crystal; space group; case; expt.; functional; remark; result
Ta8Pd; #139; -; -; DFT-PBEsol; -; "average DOS within approximately ±0.2 eV of the Fermi level 0.749 states/eV per atom; Voigt–Reuss–Hill shear modulus 76.56 GPa; modulus of elasticity (Hill average) 205.0 GPa; elastic stiffness constant C11 301.3 GPa; elastic stiffness constant C12 173.8 GPa; elastic stiffness constant C13 167.0 GPa"
SrSbAsO6 (11-20) surface; #149; 7.7 Å film; -; r²SCAN+rVV10; -; ionisation energy 7.4 eV
tetragonal perovskite SrHfO3; -; substitutional Pt impurity at the Hf site (Pt_Hf), 25% Pt; undoped SrHfO3 (cubic perovskite, Pm-3m): band gap 6.1 eV; DFT-HSE06; -; "computed largest spacing between adjacent energy levels near the Fermi level 3.642 eV; computed E_LUMO − E_HOMO 3.642 eV"
BaCaZn; #107; -; -; DFT-PBEsol; without LO-TO splitting; highest phonon wavenumber at q = 0 (without LO–TO splitting) 146 cm⁻¹
La3AgO6 (110) surface; #10; 12.7 Å film; -; r²SCAN+D3(BJ)-ATM; -; computed bandgap 1.4 eV
MgHfZrPd (110) surface; #99; 9.2 Å film; -; HISS; -; computed bandgap 0.0 eV
TaIrSi; Pnma; Pb substituting for Ta, 1 in 8; -; DFT-r2SCAN; -; "a 6.469 Å; lattice parameter b 3.846 Å; unit-cell parameter c 7.271 Å; average bond length at the dopant site (15 nearest neighbors) 3.036 Å; relative change in volume per atom 2.757 %"
RuAl2; I4/mmm; (001) surface, 8.4 Å film; -; DFT-PBEsol; -; γ_surf 1.8 J m⁻²